First-principles data

Crystal & Symmetry & System & Method & Remark & Result \\
\hline
two-atom system of uncharged Ru and Re in free space & - & lowest electronic state found, relative to the separated-atom limit & scalar-relativistic PBE0 & not checked against measurements; lacks spin-orbit coupling, which matters here & interaction energy (1.8 Å apart) -0.718 eV; interaction energy (2 Å apart) -1.895 eV \\
Si$_2$* cracking to 2 atomic Si* on a CoAl(110) slab with an Al/Co mixed termination & - & - & harmonic transition-state theory on RPBE//rev-vdW-DF2 & - & log10 of the forward rate constant in s⁻¹ (200 °C) 7.7; log10 of the forward rate constant in s⁻¹ (300 °C) 8.6; log10 of the forward rate constant in s⁻¹ (400 °C) 9.2; log10 of the backward rate constant in s⁻¹ (300 °C, per site at unit coverages) 8.1 \\
substrate-free ZrO$_2$ film 8 cation layers thick, cut parallel to the (112) plane of the tetragonal P42/nmc crystal & - & hkl in the 3.6 × 3.6 × 5.2 Å cell setting, 2 H$_2$O/37 Å² adsorbed on each face & r²SCAN on r²SCAN+rVV10 geometries & not checked against measurements; it may have no barrier to the lower form; only metastable & energy relative to the bulk monoclinic (P21/c) phase and free H2O at 0 K 106.8 meV per cation \\
surface reaction HCHO_ads → HCO_ads + H_ads on Al$_3$Sc(111), Al/Sc termination & - & - & rev-vdW-DF2 & this method missed its lab check & activation barrier from the adsorbed reactant 0.92 eV; energy of the transition state relative to the gas-phase reactant -1.28 eV \\
dissociative ionization of gas-phase MoHF by electron impact to give MoH⁺ + F + 2e⁻ & - & - & CCSD(T)//ωB97X-D3(BJ) & not checked against measurements & thermochemical threshold energy at 0 K 12.66 eV \\
bare Cu(111) & - & hexafluoroacetylacetone (enol) adsorbed, 0.88 nm² cell & r²SCAN+rVV10 & - & change in the cell's dipole moment on adsorption (positive if its positive end points outward) -0.03 e Å; change in work function on adsorption 0.10 eV; zero-point correction to the adsorption energy -0.07 eV; harmonic entropy of adsorption (250 °C, 1 bar) -196 J/(mol K) \\
a-InGaZnO (In:Ga:Zn = 1:1:4) & - & O atom (neighbours Zn at 1.93 Å (which has 3 O), Zn at 1.94 Å (4 O), Zn at 1.98 Å (4 O), Zn at 2.00 Å (5 O); H at 2.22 Å; 2.22 Å from the defect) at an O vacancy holding two H (charge +1; as two H on metals; the missing O was bonded to 1 In and 3 Zn; nearest metals Zn at 1.8 Å, Zn at 1.9 Å, Zn at 2.1 Å, In at 2.6 Å and Ga at 3.2 Å) & LAK on r²SCAN geometries & a learned potential made the glass; this form is never the stable one in HSE06 & isotropic ¹⁷O hyperfine coupling -47.0 MHz; principal ¹⁷O hyperfine value (smallest in size) -19.0 MHz; principal ¹⁷O hyperfine value (middle in size) -19.0 MHz; principal ¹⁷O hyperfine value (largest in size) -103 MHz \\
N(CH$_3$)$_2$(ads) on TiN(100), mixed N–Ti termination & - & 1.07 nm² of surface per periodic cell & rev-vdW-DF2 & not checked against measurements; the surface itself rearranges; a forced packing, past saturation & mean formation energy per adsorbate (7.5 per nm², against CH4(g), NH3(g) and H2(g)) 2.73 eV \\
SiCl$_2$CH$_3$* → CH$_3$* + SiCl$_2$* on the Si-terminated TiSi(210) surface (b < c < a) & - & - & optB88-vdW//rev-vdW-DF2 & not checked against measurements & reaction energy (each species adsorbed separately) 0.77 eV \\
gas-phase reaction SiH3(NMe2) + NH3 → SiH3(NH2) + HNMe2 & - & - & ωB97M-V//PBE0-D3(BJ) & not checked against measurements & reaction enthalpy at 298 K 3.6 kJ/mol; Gibbs energy of reaction at 298 K and 1 bar -1 kJ/mol; Gibbs energy of reaction at 500 K and 1 bar -5 kJ/mol; Gibbs energy of reaction at 700 K and 1 bar -8 kJ/mol \\
gaseous IrCp(CO) & - & name: carbonyl(cyclopentadienyl)iridium & r²SCAN-D4//ωB97X-D3(BJ) & not checked against measurements & anion vertical detachment energy 1.73 eV \\
gas-phase dissociation GeCl2(py) → GeCl(py) + Cl & - & py: pyridine & B2GP-PLYP-D3(BJ)//ωB97X-D3(BJ) & not checked against measurements & bond dissociation energy at 0 K 4.05 eV \\
V_O near the Al$_2$O$_3$/4H-SiC(0001) interface & - & interface 2 between 4H-SiC (C face, (000$\bar{1}$)) and amorphous Al$_2$O$_3$, 4.3 Å into the Al$_2$O$_3$, 3 Al nearest neighbours & HISS & one site in one model; not converged with the cell's size; a lower structure may be missing; the same calculation in HSE06 missed its lab check & transition level above valence band of 4H-SiC (+2/0) 1.92 eV \\
alpha-quartz germania & P3$_1$21, #152 & As interstitial & DD-RSH-CAM & a lower state may be missing; a further charge may be stable; this method missed its lab check & lowest stable charge -1 e \\
gaseous YCl & - & - & PBE0-D3(BJ) & - & Y-Cl distance (centre to ligand) 2.382 Å; intrinsic atomic orbital charge on the central Y 0.37 e; Bader charge on the central Y 0.73 e \\
aqueous conversion of [Cu(C3H10N2)(H2O)3]²⁺ (square pyramidal, doublet, ligand bound by 2 amine N) to [Cu(C3H10N2)(H2O)4]²⁺ (octahedral, doublet, ligand bound by 2 amine N) & - & balanced by liquid water; ligand, in any protonation state: 1,3-diaminopropane & PBE0-D3(BJ)/SMD//B3LYP-D4 with no outer waters & not checked against measurements; a structure keeps a stray imaginary mode & standard Gibbs energy change at 25 °C 2.4 kJ/mol \\
Me2NNH2 adsorbed on hydroxylated α-Al2O3(0001), with 15.3 bridging OH per nm² & - & molecularly adsorbed at 0.73 per nm² & r²SCAN+rVV10 & - & shortest hydrogen bond (O-H···N, from the surface's H to the acceptor) 1.79 Å; largest change in N-H bond length on adsorption 0.011 Å \\
Al at the (10-12)[1-210] symmetric tilt grain boundary in hcp Ru & - & one solute atom per 0.69 nm² & RPBE & only its sign in r2SCAN was checked against measurements & Rice-Wang change in the work of separation per solute atom (negative if embrittling) (solute at its most stable site on either fracture surface) -0.43 eV \\
low quartz (silica) & - & Al replacing Si adjacent to C replacing Si, charge -1, atom: Al with 4 O at 1.73 to 1.77 Å, part of the defect & r²SCAN ΔSCF & such values missed their lab check, which had only other elements & core-level Al 2p binding-energy shift (relative to Al on Si's site at charge -1) 0.45 eV; initial-state part of the Al 2p shift (relative to Al on Si's site at charge -1) 0.45 eV; final-state (screening) part of the Al 2p shift (relative to Al on Si's site at charge -1) 0.00 eV \\
decomposition of adsorbed Al(acac) to adsorbed Al and adsorbed acac on the (110) surface of molybdenum & - & acac: acetylacetonate & RPBE//rev-vdW-DF2 & this method puts whole depositions too far uphill & reaction energy (each species adsorbed separately) 0.01 eV \\
Fe:HfO$_2$ in the antipolar Pbca phase, 12.5 cation% Fe, with compensating V_O on 3.12% of O sites & - & 0 GPa, Hf$_{28}$Fe$_4$O$_{62}$ quasirandom supercell, single configuration & r²SCAN+rVV10 & an electronic state is unsure & mean Bader charge of Fe 1.85 e; mean Bader charge of Hf 2.72 e; mean Bader charge of O -1.35 e \\
two-atom system of uncharged F and W in free space & - & putative electronic ground state & scalar-relativistic r²SCAN & - & energy of the next electron configuration found above the lowest (0.2 Å apart) 0.90 eV; energy of the next electron configuration found above the lowest (0.25 Å apart) 0.71 eV; energy of the next electron configuration found above the lowest (0.35 Å apart) 0.22 eV; energy of the next electron configuration found above the lowest (0.4 Å apart) 0.04 eV; energy of the next electron configuration found above the lowest (0.45 Å apart) 0.06 eV; energy of the next electron configuration found above the lowest (0.5 Å apart) 0.24 eV \\
a-InGaZnO (In:Ga:Zn = 1:3:6) & - & O atom (neighbours Ga at 1.76 Å (which has 3 O), In at 2.08 Å (5 O), Zn at 2.11 Å (4 O); 3.23 Å from the defect) at an O vacancy (charge +2; the missing O was bonded to 2 Ga and 2 Zn; nearest metals Zn at 2.4 Å, Ga at 2.4 Å, Zn at 2.5 Å, Ga at 3.0 Å and Zn at 3.1 Å) & LAK with a full core hole on r²SCAN geometries & such values missed their lab check; a learned potential made the glass & shift of the onset of the O K-edge absorption (relative to the same atom without the defect) -0.51 eV; shift of the centroid of the O K-edge absorption (relative to the same atom without the defect) -0.07 eV \\
HF-treated amorphous InGaZnO$_4$ (bare before treatment, 6.0 HF/nm² adsorbed) & - & removal of one surface atom as H2O(g), simulation cell with a 1.16 nm² cross-section parallel to the surface & r²SCAN+rVV10 & not checked against measurements; a rebuilt layer, which a real surface needn't reach; an upper bound; one patch of a glass that a learned potential made & removal energy (at the easiest site found, with any ligands taken from the surface) 1.56 eV \\
two-atom system of uncharged Kr and Ir in free space & - & lowest-energy spin-unrestricted solution found & scalar-relativistic MP2 & unlike r2SCAN's & net number of unpaired spins (2.4 Å apart) 1 \\
second intermediate in the aqueous cleavage of the Si-O bond of Si(OH)3-OSi(OH)F2 (a cluster model of SiO2) by HF with H3O⁺ & - & 3 further explicit waters, etchant at 1 mol/L, its parts already together, associative path; at this point: adduct & ωB97M-V/SMD//B3LYP-D4 & - & Si-O Wiberg bond order (bond to the leaving group) 0.52; intrinsic atomic orbital charge on the central Si 1.94 e; intrinsic atomic orbital charge on the leaving O -1.04 e; Si-F Wiberg bond order (new bond) 0.50 \\
RhSi & Pnma & W on Si's site & DFT (r2SCAN) & not checked against measurements & formation energy relative to that of W's most stable site (extreme Rh-rich limit, where a native defect costs no energy) 0.00 eV; formation energy relative to that of W's most stable site (extreme Si-rich limit, where a native defect costs no energy) 3.82 eV; formation energy relative to that of W's most stable site (chemical potentials midway between their two extremes) 0.72 eV \\
Al(EtCp)Cl adsorbed on Al/Ir-terminated IrAl(110) & - & - & optB88-vdW//rev-vdW-DF2 & the same calculation in rev-vdW-DF2 missed its lab check & formation energy (against Al(s), CH4(g), HCl(g) and H2(g)) 2.65 eV \\
CH$_3$CH$_2$CH$_2$C(a) → CH$_3$CH$_2$CHC(a) + H(a) on the Al-terminated (001) face of θ-CuAl$_2$ & - & - & harmonic transition-state theory on rev-vdW-DF2 & this method missed its lab check on barriers; the surface itself rearranges & log10 of the forward rate constant in s⁻¹ (200 °C) 2.5; log10 of the forward rate constant in s⁻¹ (300 °C) 4.4; log10 of the forward rate constant in s⁻¹ (400 °C) 5.7; log10 of the backward rate constant in s⁻¹ (300 °C, per site at unit coverages) 8.2 \\
titanium trialuminide & I4/mmm, #139 & B bound to the Ti vacancy, B with 5 Al and 3 Ti neighbors, host Al shifted off the regular lattice positions & DFT (r2SCAN) & - & shortest B-Al distance 2.14 Å; shortest B-Ti distance 2.16 Å; distance of B from the nearest ideal Al site (a vacated one) 0.51 Å; distance of B from the nearest vacated Ti site 3.2 Å \\
solid Zn(C11H22N2OPS)2 (C11H22N2OPS has SMILES CC(C)P([S-])(=NC(=O)N1CCCC1)C(C)C) & - & molecular solid, P$\bar{1}$, 2 f.u. per primitive cell & rev-vdW-DF2 & - & density 1.403 g/cm³; lowest optical phonon wavenumber at Γ 26 cm-1 \\
wurtzite GaN & P63mc & interstitial W, with the pure elements as reservoirs & r²SCAN with HSE06 band edges & a lower state may be missing; not checked against measurements & formation energy with Fermi level in mid gap 8.37 eV; most stable charge with Fermi level in mid gap 2 e \\